Calculated properties

According to a learned potential, amorphous Mg45Si40Ta15 oxynitride with 8% N has a mass density of 3.785 g/cm³, an atom density of 78.784 atoms/nm³ and an average cation coordination of 4.618.

According to r2SCAN+rVV10, non-crystalline Zr₂₄.₇Mg₁₂.₅La₆.₁O₂₈.₄N₂₈.₄ (remark: a learned potential made the glass; this method failed its lab check; its conductivities tend to be low) has an Allen–Feldman κ at 600 K of 1.04 W m-1 K-1.